Relaxed structures from a DFT study of Ni on In's site at the In core of the 30° Shockley partial in InP (F-43m)

They can include metastable forms and reference structures, such as a clean host or a free molecule. Learned potentials proposed many of the starting structures, and made any amorphous part.

The defect in the dipole's cell (In287NiP288, net moment 3 μB), relaxed in r2SCAN:
576
Lattice="22.3452 -20.4671 0.9988 21.172 20.4671 -0.9253 0 0 16.707" pbc="T T T"
P 13.005 9.793 -0.402
P 27.517 9.77 -0.25
In 15.433 10.635 -0.272
In 29.923 10.607 -0.324
P 17.895 6.39 -0.223
P 25.151 6.374 -0.184
In 20.316 7.228 -0.185
In 27.562 7.213 -0.238
P 20.285 9.784 -0.204
In 22.7 10.627 -0.199
P 15.464 13.199 -0.249
P 22.699 13.185 -0.163
In 17.89 14.044 -0.173
In 25.107 14.032 -0.197
P 22.833 2.972 -0.092
In 17.971 3.837 -0.15
In 25.248 3.82 -0.104
P 17.962 16.603 -0.082
P 25.13 16.589 -0.116
In 20.387 17.471 -0.059
In 15.86 0.441 0.037
In 22.95 0.419 0.036
P 13.522 -0.483 0.141
In 20.706 -2.98 0.175
In 28.004 -2.972 0.244
In 13.548 -3.04 0.294
P 30.528 -7.223 0.397
P 32.963 -3.727 0.381
In 11.177 -6.579 0.485
In 32.944 -6.313 0.491
P 11.227 -4.06 0.494
P 8.743 -7.31 0.625
In 6.348 -3.013 0.738
In 35.401 -2.923 0.838
P 6.393 -0.448 0.872
In 4.059 0.467 0.991
P 42.957 -0.438 1.096
In 40.565 0.433 1.159
P 4.405 3.003 1.242
P 35.621 -0.374 1.254
In 6.858 3.832 1.304
P 6.921 6.39 1.421
In 35.939 3.91 1.483
P 9.975 -0.643 1.631
P 35.978 6.454 1.553
In 9.359 7.207 1.619
P 11.892 2.92 1.719
P 31.143 9.779 1.747
In 11.794 10.675 1.667
In 14.303 3.826 1.848
P 14.244 6.384 1.767
P 28.772 6.39 1.842
In 31.192 7.216 1.772
P 16.653 9.79 1.826
In 26.316 10.621 1.845
P 33.52 3.304 1.871
P 21.526 6.378 1.91
In 16.669 7.231 1.856
In 23.941 7.221 1.903
P 23.905 9.778 1.887
In 19.075 10.633 1.883
P 19.091 13.193 1.918
P 26.306 13.179 1.876
In 21.508 14.044 1.935
P 19.186 2.977 1.959
P 26.474 2.982 1.989
In 21.601 3.822 1.977
In 28.895 3.836 1.975
P 21.565 16.603 2.025
In 23.977 17.467 1.999
P 24.189 -0.434 2.122
P 31.317 -0.399 2.077
In 12.243 0.407 2.143
In 19.349 0.427 2.139
In 26.588 0.432 2.094
In 21.938 -16.614 2.242
P 16.948 -0.428 2.188
In 33.532 0.802 2.158
P 19.531 -17.476 2.285
P 22.008 -14.056 2.33
In 24.423 -13.206 2.338
In 21.998 -6.386 2.342
P 21.936 -3.831 2.267
In 17.101 -2.983 2.301
In 24.35 -2.984 2.279
In 17.202 -13.183 2.389
P 17.204 -10.631 2.423
P 24.449 -10.645 2.371
In 19.611 -9.788 2.374
In 26.869 -9.798 2.419
P 19.586 -7.232 2.358
P 26.864 -7.236 2.389
In 14.75 -6.412 2.448
P 14.708 -3.853 2.409
P 29.249 -3.815 2.367
In 31.668 -2.926 2.421
In 29.285 -6.379 2.465
In 9.963 -3.11 2.477
P 31.727 -10.683 2.565
In 12.372 -9.835 2.57
P 12.356 -7.281 2.609
P 34.161 -7.214 2.604
In 7.538 -6.45 2.717
In 36.594 -6.389 2.824
P 7.561 -3.895 2.775
In 7.825 0.425 2.803
P 36.648 -3.823 2.91
In 39.1 -3.004 3.009
P 2.971 -0.439 3.099
P 39.351 -0.453 3.225
In 0.583 0.438 3.156
In 36.981 0.433 3.312
P 8.135 2.927 3.376
P 37.104 2.994 3.548
In 34.685 7.194 3.65
In 10.593 3.724 3.747
Ni 32.297 3.92 3.706
P 10.584 6.31 3.73
P 32.345 6.201 3.79
In 13.001 7.215 3.837
P 13.005 9.79 3.775
In 29.936 10.636 3.832
In 27.563 7.23 3.929
P 27.526 9.789 3.923
In 15.43 10.643 3.903
P 15.452 13.209 3.925
P 15.528 2.97 3.973
P 30.193 3.096 4.047
In 17.956 3.818 4.033
P 17.888 6.376 3.956
P 25.152 6.379 3.988
In 20.31 7.222 3.993
P 20.287 9.781 3.973
In 22.703 10.631 3.979
P 22.715 13.192 4.013
In 17.88 14.045 4.007
In 25.126 14.048 3.978
P 22.819 2.971 4.073
In 25.224 3.823 4.051
P 17.94 16.604 4.104
P 25.19 16.611 4.059
In 20.363 17.466 4.121
P 20.584 -0.439 4.213
P 27.76 -0.422 4.217
In 15.661 0.424 4.239
In 22.978 0.42 4.198
In 30.113 0.531 4.155
P 23.128 -17.472 4.331
In 25.549 -16.612 4.338
In 20.718 -2.992 4.35
In 18.326 -16.613 4.384
P 25.628 -14.054 4.432
In 20.799 -13.202 4.424
P 23.215 -7.234 4.437
In 18.368 -6.404 4.449
P 18.316 -3.847 4.381
P 25.581 -3.83 4.385
In 28.001 -2.967 4.43
P 13.221 -0.439 4.368
P 18.392 -14.053 4.465
In 28.052 -13.208 4.501
P 20.816 -10.642 4.46
P 28.09 -10.645 4.519
In 15.975 -9.828 4.522
In 23.23 -9.793 4.456
P 15.967 -7.268 4.517
In 25.634 -6.388 4.466
In 13.475 -2.992 4.475
P 13.581 -10.71 4.616
In 30.517 -9.795 4.633
P 30.53 -7.22 4.573
P 32.98 -3.736 4.559
In 11.114 -6.37 4.669
In 32.949 -6.322 4.667
P 11.058 -3.775 4.688
P 8.736 -7.273 4.795
In 6.436 -3.007 4.906
In 35.431 -2.959 5.003
P 6.738 -0.445 4.997
In 4.292 0.425 5.134
P 42.871 -0.441 5.283
In 33.528 0.776 5.294
P 35.754 -0.425 5.403
In 40.483 0.438 5.355
P 4.444 2.981 5.409
In 6.883 3.815 5.462
P 33.398 3.28 5.6
In 35.857 3.909 5.614
P 6.933 6.379 5.584
P 35.964 6.452 5.721
In 9.364 7.206 5.787
In 31.177 7.208 5.822
In 11.795 10.674 5.844
P 11.842 2.885 5.927
P 14.23 6.361 5.949
P 31.137 9.774 5.893
In 14.275 3.795 6.037
In 28.807 3.834 6.038
P 28.758 6.392 6.013
In 16.658 7.219 6.03
P 16.648 9.782 5.998
In 26.314 10.616 6.018
P 19.193 2.976 6.134
P 26.411 2.973 6.15
P 21.528 6.376 6.086
In 23.942 7.218 6.076
P 23.903 9.775 6.064
In 19.072 10.628 6.058
P 19.093 13.188 6.089
P 26.299 13.172 6.059
In 21.509 14.044 6.106
P 31.442 -0.375 6.205
In 21.607 3.821 6.154
P 21.571 16.604 6.189
In 23.983 17.476 6.155
P 16.969 -0.439 6.284
P 24.15 -0.445 6.311
In 19.364 0.425 6.274
In 26.537 0.425 6.287
In 21.919 -16.612 6.424
P 19.507 -17.475 6.465
P 21.999 -14.055 6.508
In 24.413 -13.198 6.517
P 24.446 -10.639 6.548
P 19.58 -7.237 6.542
In 21.991 -6.394 6.521
P 14.709 -3.865 6.533
P 21.927 -3.839 6.452
P 29.263 -3.806 6.542
In 17.1 -2.992 6.456
In 24.339 -2.993 6.458
In 17.191 -13.189 6.561
P 17.198 -10.636 6.606
In 19.605 -9.793 6.552
In 26.868 -9.794 6.598
P 26.868 -7.232 6.566
In 14.754 -6.422 6.601
In 29.291 -6.373 6.643
In 31.685 -2.908 6.589
In 12.104 0.399 6.564
P 31.728 -10.685 6.738
In 12.367 -9.847 6.689
P 12.358 -7.293 6.693
P 34.16 -7.217 6.783
In 7.531 -6.464 6.904
In 9.927 -3.109 6.916
In 36.59 -6.387 7.009
P 7.529 -3.914 6.997
P 36.635 -3.822 7.108
In 39.079 -2.987 7.195
P 2.998 -0.428 7.186
In 7.682 0.443 7.23
In 0.602 0.437 7.27
P 39.266 -0.43 7.429
In 36.872 0.475 7.561
P 8.091 2.963 7.579
P 9.933 -0.634 7.741
P 37.033 3.025 7.703
In 34.75 7.274 7.824
In 10.562 3.743 7.943
In 32.369 3.887 7.866
P 10.575 6.323 7.909
P 32.347 6.444 7.946
In 12.997 7.218 8.014
P 13.005 9.792 7.952
In 29.924 10.604 7.991
P 15.558 2.976 8.147
P 29.995 3.014 8.146
P 17.895 6.39 8.131
In 27.555 7.217 8.104
P 27.515 9.773 8.101
In 15.433 10.638 8.078
P 15.461 13.203 8.097
In 17.972 3.837 8.205
In 25.219 3.82 8.238
P 25.145 6.374 8.169
In 20.316 7.227 8.169
P 20.285 9.783 8.15
In 22.7 10.626 8.155
P 22.699 13.184 8.191
In 17.888 14.047 8.178
In 25.107 14.032 8.156
P 25.129 16.588 8.238
In 30.163 0.478 8.251
P 22.812 2.968 8.258
P 17.957 16.607 8.265
In 20.383 17.473 8.291
P 20.538 -0.432 8.4
P 27.779 -0.434 8.36
In 15.861 0.441 8.391
In 22.943 0.415 8.388
P 23.134 -17.475 8.494
In 25.558 -16.615 8.496
In 20.702 -2.985 8.527
P 13.523 -0.484 8.494
In 18.281 -16.615 8.55
P 18.38 -14.058 8.64
P 25.63 -14.058 8.597
In 20.789 -13.208 8.602
P 20.813 -10.649 8.635
In 23.226 -9.8 8.635
P 23.213 -7.242 8.613
In 18.361 -6.391 8.627
In 25.631 -6.395 8.642
P 18.295 -3.833 8.56
P 25.576 -3.839 8.559
In 13.548 -3.041 8.646
In 27.994 -2.977 8.601
In 28.059 -13.223 8.667
P 28.09 -10.657 8.692
In 15.978 -9.799 8.699
P 15.954 -7.24 8.698
P 32.974 -3.742 8.735
P 13.571 -10.633 8.793
In 30.516 -9.803 8.807
P 30.527 -7.228 8.75
In 11.177 -6.58 8.833
In 32.946 -6.323 8.844
P 11.227 -4.061 8.846
P 8.743 -7.312 8.966
In 6.348 -3.014 9.091
In 35.414 -2.924 9.197
P 6.392 -0.448 9.225
In 4.058 0.465 9.344
P 42.937 -0.434 9.439
In 40.538 0.431 9.496
P 35.606 -0.391 9.606
P 4.406 3.001 9.595
In 6.858 3.831 9.658
In 35.904 3.889 9.847
P 6.921 6.388 9.774
P 35.963 6.438 9.899
P 9.976 -0.644 9.985
P 33.5 3.125 9.999
In 9.358 7.205 9.972
In 31.153 7.271 10.045
In 11.793 10.673 10.022
P 11.894 2.92 10.074
P 14.244 6.385 10.121
P 31.134 9.82 10.081
In 14.305 3.826 10.202
P 28.764 6.387 10.191
In 16.669 7.232 10.209
P 16.652 9.792 10.178
P 23.906 9.778 10.242
In 19.074 10.635 10.236
In 26.317 10.622 10.197
P 26.307 13.179 10.229
P 19.187 2.977 10.316
P 26.433 2.971 10.33
In 21.602 3.822 10.338
In 28.833 3.829 10.264
P 21.527 6.377 10.266
In 23.941 7.221 10.258
P 19.089 13.195 10.27
In 21.506 14.045 10.288
P 31.262 -0.453 10.356
In 26.578 0.419 10.445
P 21.562 16.605 10.376
In 23.975 17.468 10.351
P 16.95 -0.426 10.542
P 24.178 -0.441 10.476
In 12.244 0.407 10.496
In 19.352 0.427 10.495
P 19.499 -17.477 10.619
In 21.914 -16.62 10.587
P 21.929 -3.837 10.62
In 24.342 -2.992 10.63
P 21.998 -14.062 10.681
In 17.192 -13.193 10.741
In 24.415 -13.213 10.691
P 24.441 -10.654 10.724
In 19.606 -9.795 10.726
P 19.582 -7.238 10.711
P 26.854 -7.25 10.742
In 21.993 -6.392 10.694
P 29.23 -3.84 10.719
In 17.103 -2.981 10.654
In 33.506 0.671 10.678
P 17.199 -10.639 10.775
In 26.862 -9.809 10.772
In 14.751 -6.408 10.799
In 29.275 -6.397 10.819
P 14.71 -3.849 10.762
In 9.964 -3.112 10.829
In 31.648 -2.95 10.759
P 31.726 -10.686 10.918
In 12.375 -9.826 10.913
P 12.357 -7.274 10.96
P 34.161 -7.218 10.959
In 7.54 -6.455 11.063
P 7.562 -3.899 11.126
In 36.595 -6.397 11.178
In 7.824 0.424 11.157
P 36.655 -3.837 11.265
In 39.102 -3.005 11.363
P 2.964 -0.438 11.449
In 0.572 0.437 11.501
P 39.361 -0.456 11.576
In 36.972 0.383 11.676
P 8.135 2.926 11.73
P 37.087 2.964 11.896
In 34.774 7.267 12.008
In 10.592 3.724 12.101
P 10.584 6.309 12.084
P 32.348 6.507 12.146
P 13.004 9.79 12.131
In 32.383 3.979 12.151
In 13 7.215 12.191
In 29.932 10.644 12.185
P 15.53 2.972 12.329
P 30.04 2.969 12.342
P 17.889 6.378 12.31
P 25.157 6.378 12.345
In 20.311 7.224 12.348
In 27.565 7.232 12.284
P 20.287 9.783 12.326
P 27.527 9.788 12.278
In 15.43 10.64 12.258
In 22.704 10.632 12.333
P 15.452 13.205 12.282
In 25.127 14.048 12.332
P 22.827 2.972 12.433
In 17.958 3.82 12.389
In 25.233 3.822 12.416
P 22.715 13.194 12.366
In 17.879 14.044 12.362
P 25.189 16.612 12.411
In 30.127 0.394 12.49
P 17.94 16.602 12.459
In 20.362 17.465 12.475
P 27.739 -0.451 12.57
P 20.591 -0.434 12.57
In 15.663 0.426 12.593
In 22.988 0.421 12.56
P 23.118 -17.473 12.672
In 18.307 -16.624 12.73
In 25.543 -16.614 12.686
P 18.321 -3.839 12.735
P 25.564 -3.846 12.738
In 20.723 -2.987 12.704
P 13.223 -0.437 12.722
P 18.386 -14.063 12.816
P 25.625 -14.057 12.783
In 20.792 -13.208 12.776
P 20.811 -10.648 12.813
In 23.225 -9.801 12.809
P 23.207 -7.243 12.79
In 18.378 -6.394 12.803
In 25.626 -6.402 12.819
In 13.476 -2.989 12.829
In 27.982 -2.993 12.781
In 28.05 -13.211 12.854
P 28.089 -10.648 12.872
In 16 -9.8 12.876
P 15.976 -7.247 12.871
P 30.531 -7.224 12.926
P 32.986 -3.729 12.905
P 13.602 -10.656 12.971
In 30.516 -9.797 12.986
In 11.116 -6.366 13.022
In 32.949 -6.312 13.018
P 11.059 -3.772 13.041
P 8.736 -7.267 13.149
In 6.437 -3.011 13.258
P 6.734 -0.447 13.349
In 35.454 -2.969 13.365
In 4.288 0.424 13.484
In 33.595 0.665 13.488
P 42.877 -0.442 13.637
In 40.489 0.433 13.709
P 35.839 -0.469 13.813
P 4.441 2.98 13.758
In 6.88 3.815 13.814
P 6.931 6.378 13.937
In 35.951 3.902 14.008
P 35.979 6.448 14.084
In 9.363 7.206 14.141
P 33.568 3.107 14.23
In 11.792 10.678 14.198
P 11.841 2.885 14.281
P 14.229 6.361 14.302
In 31.153 7.282 14.264
P 31.134 9.827 14.268
In 14.274 3.796 14.39
In 28.844 3.831 14.426
P 21.531 6.377 14.441
P 28.765 6.389 14.368
In 16.657 7.219 14.385
In 23.945 7.219 14.432
P 16.648 9.781 14.353
P 23.905 9.776 14.418
In 19.072 10.628 14.411
In 26.316 10.616 14.376
P 19.093 13.188 14.443
P 26.3 13.172 14.413
P 19.2 2.979 14.49
P 26.442 2.973 14.511
In 21.616 3.822 14.514
In 21.509 14.044 14.459
P 21.571 16.604 14.543
In 23.983 17.476 14.509
P 16.972 -0.434 14.638
P 31.483 -0.373 14.568
In 19.368 0.428 14.629
P 24.17 -0.44 14.673
In 26.565 0.421 14.654
P 19.509 -17.477 14.808
In 21.919 -16.614 14.77
P 21.93 -3.835 14.807
In 17.104 -2.987 14.811
In 24.343 -2.99 14.813
P 21.999 -14.056 14.859
In 17.207 -13.187 14.919
In 24.413 -13.199 14.869
P 24.445 -10.641 14.901
In 19.611 -9.79 14.908
P 19.584 -7.234 14.896
P 26.866 -7.235 14.919
In 21.995 -6.391 14.876
P 14.711 -3.857 14.888
P 29.259 -3.814 14.891
In 31.677 -2.9 14.928
In 12.103 0.399 14.918
P 17.204 -10.633 14.961
In 26.867 -9.796 14.951
P 12.361 -7.279 15.05
In 14.758 -6.413 14.957
In 29.289 -6.377 14.993
P 31.727 -10.684 15.093
In 12.377 -9.829 15.054
P 34.157 -7.212 15.137
In 7.534 -6.468 15.264
In 9.927 -3.109 15.27
In 36.592 -6.397 15.371
P 7.53 -3.917 15.352
P 36.642 -3.836 15.476
P 3.001 -0.428 15.54
In 39.085 -2.991 15.554
In 0.605 0.438 15.625
In 7.68 0.442 15.583
P 39.313 -0.44 15.804
In 36.93 0.471 15.92
P 8.088 2.963 15.931
P 9.931 -0.634 16.095
P 37.108 3.017 16.086
In 34.765 7.282 16.19
In 10.559 3.743 16.296
P 10.574 6.323 16.262
P 32.364 6.451 16.328
In 32.415 3.897 16.37
In 12.996 7.218 16.367
P 15.557 2.976 16.5
P 30.034 3.016 16.534
In 30.215 0.477 16.613
P 27.821 -0.426 16.732
P 23.136 -17.473 16.844
In 25.559 -16.615 16.847
P 20.544 -0.428 16.754
In 18.337 -16.61 16.919
P 25.632 -14.057 16.95
P 18.299 -3.829 16.915
P 25.584 -3.831 16.914
P 18.396 -14.052 16.998
In 20.801 -13.201 16.957
In 28.06 -13.221 17.021
P 28.092 -10.654 17.046
P 20.82 -10.642 16.992
In 23.233 -9.793 16.989
P 23.219 -7.235 16.968
In 18.364 -6.387 16.982
In 25.637 -6.389 16.995
In 15.984 -9.794 17.054
P 15.957 -7.236 17.052
P 13.576 -10.627 17.15
In 30.517 -9.798 17.162
